Calculated properties

bare Cu(111) slab, (2,4-dimethylpentadienyl)(ethylcyclopentadienyl)ruthenium adsorbed on a full inhibitor layer of butanethiol (bound by BuSH → C4H9S* + ½ H2; 6.1 per nm²), at a gas pressure of 10 Pa, in a 1.48 nm² simulation cell | transition-state theory on optB88-vdW//r²SCAN+rVV10 (remark: not checked against measurements; with estimated vibrations) | log10(equilibrium coverage) of the molecularly adsorbed species at 250 °C, as a fraction of sites and with reactions neglected: -10.1
bare Ru(0001) slab, reaction SiH2(NEt2)2 → SiH(NEt2)2* + H* (SiH2(NEt2)2 = bis(diethylamino)silane) at a full inhibitor layer of butanethiol (bound by BuSH → C4H9S* + ½ H2; 5.7 per nm²), less one molecule per cell,, 1.57 nm² periodic slab model | optB88-vdW//r²SCAN+rVV10 (remark: not checked against measurements) | reaction energy to the adsorbed products, relative to the separated reactants: 0.56 eV
amorphous SiO2 surface with an OH density of 4.1 nm⁻², bis(1-dimethylamino-2-propoxo)copper adsorbed, 1.45 nm² periodic slab model | transition-state theory on r²SCAN+rVV10 (remark: not checked against measurements; one patch of a glass that a learned potential made; the slab has a lower form) | Ea(molecular desorption, 250 °C) in the Arrhenius rate law: 2.01 eV | log10 of the frequency factor for molecular desorption in s⁻¹ at 250 °C: 20.0 | lg(k_des/s⁻¹), molecular desorption, T = 150 °C: -3.9 | lg(k_des/s⁻¹), molecular desorption, T = 250 °C: 0.7 | lg(k_des/s⁻¹), molecular desorption, T = 350 °C: 3.8 | lg(k_des/s⁻¹), molecular desorption, T = 450 °C: 6.0
clean distorted cubic-phase TaN(100), inhibitor layer of butylphosphonic acid (bound by BuPO3H2 → PC4H10O3* + ½ H2), 1.54 nm² periodic slab model | optB88-vdW//r²SCAN+rVV10 (remark: r2SCAN+rVV10 missed its lab check on layers' densities and losses; its electronic state is in doubt; r2SCAN+rVV10's magnetism here may be an artefact) | ΔE_rxn per added molecule, 0 → 0.6 nm⁻²: -3.84 eV
amorphous HfO2 surface with an OH density of 6.7 nm⁻², reaction O-H* + HfCp(OMe)3 → O-Hf(OMe)3* + CpH (HfCp(OMe)3 = (cyclopentadienyl)trimethoxohafnium) at a full inhibitor layer of (dimethylamino)trimethylsilane (bound by SiMe3(NMe2) + H* → SiC3H9* + C2H7N; 2.5 per nm²), at a gas pressure of 10 Pa, in a 1.19 nm² simulation cell | transition-state theory on r²SCAN+rVV10 (remark: not checked against measurements; one patch of a glass that a learned potential made; with estimated vibrations) | log10 of the frequency factor for reaction of the adsorbed molecule in s⁻¹ at 250 °C: 7.3 | lg(k/s⁻¹) for the reaction starting from the adsorbed state, 250 °C: -11.3
bare Co(0001) slab, reaction Co(CO)3(NO) → O* + C3CoNO3*, 0.84 nm² periodic slab model | rev-vdW-DF2//r²SCAN+rVV10 (remark: not checked against measurements) | E(adsorbed products) − E(separated reactants), with the surface annealed: -4.33 eV
Ru(0001) surface covered by disordered RuO2 with 3.8 OH/nm² (Ru native-oxide model), bis(cyclopentadienyl)ruthenium adsorbed, 1.57 nm² periodic slab model | RPBE//r²SCAN+rVV10 (remark: not checked against measurements; its electronic state is in doubt; one patch of a glass that a learned potential made) | molecular ΔE_ads (negative for binding): 0.41 eV
clean TiN(100), reaction MoO2Cl2 → MoO2Cl* + Cl* at a full inhibitor layer of 1,2-ethanedithiol (bound by ethanedithiol → C2H5S2* + ½ H2; 3.4 per nm²), less one molecule per cell,, 1.78 nm² periodic slab model | r²SCAN+rVV10 (remark: an unconfirmed saddle; the reference layer relaxed to a lower form) | d(Mo–Cl) of the reacting pair at the TS: 2.80 Å | d(Cl–Ti) of the reacting pair at the TS: 2.67 Å
bare Mo(110) slab, reaction MoF6 → MoF5* + F* at a full inhibitor layer of acetic acid (bound by AcOH → C2H3O* + O* + ½ H2; 3.9 per nm²), at a gas pressure of 10 Pa, in a 1.54 nm² simulation cell | transition-state theory on rev-vdW-DF2//r²SCAN+rVV10 (remark: not checked against measurements; from a constrained structure, not a true saddle; other bonds change too; the adsorbed precursor is ionized, so this holds only at about one per cell; the product can fall back, so it assumes a further step that takes 1 s; with estimated vibrations) | log₁₀ of the net reaction rate per surface site (s⁻¹) at 250 °C, side reactions ignored: 1.2 | log₁₀ of the net reaction rate per surface site (s⁻¹) at 400 °C, side reactions ignored: -1.9 | log₁₀ of the net reaction rate per surface site (s⁻¹) at 550 °C, side reactions ignored: -3.7
hydroxylated (0001) surface of hexagonal La2O3 with 10.0 OH groups per nm², reaction O-H* + Ru(EtCp)2 → O-Ru(EtCp)* + EtCpH (Ru(EtCp)2 = bis(ethylcyclopentadienyl)ruthenium) at a full inhibitor layer of aniline (bound by aniline + OH* → C6H6N* + H2O; 3.3 per nm²), less one molecule per cell,, 1.20 nm² periodic slab model | rev-vdW-DF2//r²SCAN+rVV10 (remark: not checked against measurements; other bonds change too; the slab has a lower form; the surface has many forms, and lower ones may exist) | reaction energy to the adsorbed products, relative to the separated reactants: 1.60 eV | overall reaction energy, separated reactants to separated products: 1.84 eV
amorphous Al2O3 with 7.2 OH per nm², reaction WOCl4 → WOCl3* + Cl* at a full inhibitor layer of aniline (bound by aniline + OH* → C6H6N* + H2O; 4.5 per nm²), 1.11 nm² cell | r²SCAN+rVV10 (remark: not checked against measurements; from a constrained structure, not a true saddle; one patch of a glass that a learned potential made; the slab has a lower form) | ΔE‡ relative to the separated reactants: 3.74 eV | energy barrier with respect to the adsorbed state: 4.25 eV | shift of the transition-state energy by the inhibitor, inhibited less uninhibited surface, each at its best site: 4.90 eV
F/NH-terminated amorphous Si3N4 (4.3 F nm⁻², 4.3 NH nm⁻²), bis(ethylcyclopentadienyl)ruthenium adsorbed, 1.16 nm² periodic slab model | optB88-vdW//r²SCAN+rVV10 (remark: not checked against measurements; crowded by its periodic images; one patch of a glass that a learned potential made; the slab has a lower form) | molecular ΔE_ads (negative for binding): -1.07 eV
clean C54-TiSi2(001) surface, H2 adsorbed on a full inhibitor layer of acetic acid (bound by AcOH → C2H3O2* + H*; 3.2 per nm²), 1.57 nm² periodic slab model | r²SCAN+rVV10 (remark: the slab has a lower form) | adsorption-induced change in cell dipole moment, positive with the positive end outward: 0.00 e Å | adsorbate-induced work function shift: 0.01 eV | adsorption-energy ZPE correction: 0.06 eV | ΔS_ads (harmonic, 250 °C, 1 bar): -76 J/(mol K)
wurtzite CoO(0001) with 5.7 bridging OH per nm² (a model of native cobalt oxide), reaction C4H12NOSi* + H2 → C4H13NOSi + H* at a full inhibitor layer of bis(dimethylamino)dimethylsilane (bound by SiMe2(NMe2)2 + H* → SiC4H12N* + C2H7N; 2.8 per nm²), at a gas pressure of 10 Pa, in a 1.40 nm² simulation cell | transition-state theory on r²SCAN+rVV10 (remark: this method missed its lab check on layers' densities and losses) | log₁₀ of the net reaction rate per surface site (s⁻¹) at 150 °C, side reactions ignored: -10.5 | log₁₀ of the net reaction rate per surface site (s⁻¹) at 250 °C, side reactions ignored: -6.6 | log₁₀ of the net reaction rate per surface site (s⁻¹) at 350 °C, side reactions ignored: -4.0 | log₁₀ of the net reaction rate per surface site (s⁻¹) at 450 °C, side reactions ignored: -2.5
amorphous Ta2O5 with 4.7 OH per nm², reaction MoCl5 → MoCl4* + Cl* at a full inhibitor layer of trimethoxy(propyl)silane (bound by Si(nPr)(OMe)3 + H* → SiC5H13O2* + CH4O; 1.6 per nm²), 1.27 nm² cell | optB88-vdW//r²SCAN+rVV10 (remark: not checked against measurements; in the adsorbed product the ligand only bridges to the surface; one patch of a glass that a learned potential made; the slab has a lower form) | reaction energy to the adsorbed products, relative to the separated reactants: -1.29 eV
amorphous MoO3 with 4.1 OH per nm² (a model of molybdenum's native oxide), carrying the product of O-H* + Ru(C6H6)(chd) → O-Ru(C6H6)(chd·H)*, reaction Ru(C6H6)(chd·H)* + H2 → RuH(C6H6)* + chd·H2, 1.46 nm² periodic slab model | rev-vdW-DF2//r²SCAN+rVV10 (remark: not checked against measurements; a lower path may exist; one patch of a glass that a learned potential made; the precursor's own reaction is doubtful) | energy barrier with respect to the adsorbed state: 1.57 eV | ΔE‡ relative to the separated reactants: 1.45 eV
bare W(110), Hf(NO3)4 adsorbed on a full inhibitor layer of butanethiol (bound by BuSH → C4H9S* + ½ H2; 6.1 per nm²), less one molecule per cell,, 1.48 nm² cell | rev-vdW-DF2//r²SCAN+rVV10 (remark: not checked against measurements; the adsorbed precursor is ionized, so this holds only at about one per cell; the reference layer relaxed to a lower form) | molecular ΔE_ads (negative for binding): -1.00 eV
OH-terminated wurtzite ZnO(0001) with a bridging hydroxyl density of 5.6 nm⁻², reaction MoCl5 → MoCl4* + Cl* at a full inhibitor layer of aniline (bound by aniline + OH* → C6H6N* + H2O; 4.9 per nm²), less one molecule per cell,, at a gas pressure of 10 Pa, in a 1.44 nm² simulation cell | transition-state theory on r²SCAN+rVV10 (remark: not checked against measurements; from a constrained structure, not a true saddle; in the adsorbed product the ligand only bridges to the surface; other bonds change too; the adsorbed precursor is ionized, so this holds only at about one per cell; the inhibitors move aside, over an unknown barrier; the polar slab has an unscreened field; the product can fall back, so it assumes a further step that takes 1 s; the top may be a constrained point on the way into the layer; the top of the way in, as none of the reaction's own was located; with estimated vibrations) | log₁₀ of the net reaction rate per surface site (s⁻¹) at 250 °C, side reactions ignored: -2.2 | log₁₀ of the net reaction rate per surface site (s⁻¹) at 400 °C, side reactions ignored: -5.0 | log₁₀ of the net reaction rate per surface site (s⁻¹) at 550 °C, side reactions ignored: -6.7
Si(110) surface with each topmost Si atom capped by one hydrogen atom, reaction Si-H* + MoOCl4 → Si-MoOCl3* + HCl, at a gas pressure of 10 Pa, in a 1.25 nm² simulation cell | transition-state theory on optB88-vdW//r²SCAN+rVV10 (remark: r2SCAN+rVV10 missed its lab check on sticking probabilities; a lower path may exist; a spin crossing wasn't calculated; its electronic state is in doubt) | log10(k_−1/s⁻¹) for the reverse step at 250 °C: 9.5 | log10 of the reaction probability at 250 °C: -9.8
bare Rh(111) slab, reaction [C4H9S]* + HfCl4 → Cl* + [C4H9S]HfCl3 at a full inhibitor layer of butanethiol (bound by BuSH → C4H9S* + ½ H2; 7.0 per nm²), less one molecule per cell,, at a gas pressure of 10 Pa, in a 0.99 nm² simulation cell | transition-state theory on rev-vdW-DF2//r²SCAN+rVV10 (remark: not checked against measurements; a higher saddle may lie on the way; from a constrained structure, not a true saddle; its electronic state is in doubt; r2SCAN+rVV10's magnetism here may be an artefact; the reference layer relaxed to a lower form; the separated products may be too high; with estimated vibrations) | log₁₀ of the net reaction rate per surface site (s⁻¹) at 150 °C, side reactions ignored: -31.9 | log₁₀ of the net reaction rate per surface site (s⁻¹) at 250 °C, side reactions ignored: -25.9 | log₁₀ of the net reaction rate per surface site (s⁻¹) at 350 °C, side reactions ignored: -21.8